First-principles data

r2SCAN on rescaled PBEsol geometries run on platinum [Fm-3m], free-standing 2.26 nm thick (111) film, 10 monolayers (remark: not checked against measurements) finished: excess energy over the bulk crystal (0 K) = 0.141 eV/atom, excess energy per nominal surface area (0 K) = 1.68 J/m²